DFT results

B adatom on Mo(110) by r²SCAN+rVV10 → shortest distance to an Mo atom at the transition state of the lowest-barrier hop 2.05 Å, adatom height at the transition state of the easiest hop, relative to the clean surface's outermost atom 1.41 Å, Bader partial charge at the lowest-barrier hop's transition state -0.58 e, abs(m$_s$) of the adatom from Hirshfeld partitioning, saddle point of the lowest-barrier hop 0.00 Bohr magnetons